DFT results

When GdSAt (Pmmn, #59) is calculated with HSE06 hybrid DFT, the calculated band gap is 3.12 eV.

When CuMgVO4 (Imma) is calculated with r2SCAN+U, the cell volume per atom is 10.5 Å³/atom.

When Zn3Al14O24 (I-4m2) is calculated with HSE06 hybrid DFT, the magnetic moment per atom is 0.00 μB/atom.

When a (11-20) slab of CaCu3Al2 (P6/mmm, #191) is calculated with the study of adsorption in HSE06 (starting from r2SCAN's structures), the Ead of H using HSE06 is -0.64 eV, the Ead of N using HSE06 is -0.86 eV and the difference in adsorption energies (H minus N) at the HSE06 level is 0.21 eV.

We ran r2SCAN+rVV10 on Na4P2Se6 (P-1) and found that its calculated min. direct gap is 2.50 eV.

When CsGd3Cu2O6 (R-3m) is calculated with r2SCAN+U+rVV10, the maximum on-site magnetic moment is 6.85 μ_B, the magnetization is 0.00 T and the min(E_non-FM) − EFM is -5 meV per magnetic atom.

When Ca8Mg7Ge9O32 (P1, #1) is calculated with r2SCAN meta-GGA, the cell volume per atom is 13.0 Å³/atom.

When Nd3AsSe3 (P213) (face: (1 0 0), atoms: as cut) is calculated with a search for surface states (r2SCAN+rVV10) (remark: 4f levels left out), the calculated band gap at the surface is 0.64 eV.